DFT results

Formula & Theory & Remark & log10 of the forward rate coefficient in s⁻¹ per surface site at 200 °C, for unit coverages of the reactants & log10 of the forward rate coefficient in s⁻¹ per surface site at 300 °C, for unit coverages of the reactants & log10 of the forward rate coefficient in s⁻¹ per surface site at 400 °C, for unit coverages of the reactants & Base-10 logarithm of the per-site reverse rate constant in s⁻¹ at 300 °C and unit coverages \\
\hline
elementary step HCl(ads) + O(ads) → OH(ads) + Cl(ads) on Rh(111) & harmonic transition-state theory on optB88-vdW//rev-vdW-DF2 & the same calculation in rev-vdW-DF2 missed its lab check on barriers; no saddle, as the path falls straight to the products & 11.7 & 11.6 & 11.5 & 3.5 \\